formula; space group; system; theory; remark; a_iso(⁶⁷Zn) [MHz]; ⁶⁷Zn anisotropic hyperfine constant b (A∥ = a + 2b) [MHz]
wurtzite ZnO; P63mc; N on O's site next to interstitial H, charge +1, spin 1/2, about Cs symmetry, nucleus: Zn with 3 O at 1.89 to 1.91 Å, 1 H at 2.17 Å and 1 N at 2.30 Å, 2.3 Å from the atom with the most spin; r²SCAN on HSE06 geometries; the isotropic part lacks core polarization; -41.4; 6.18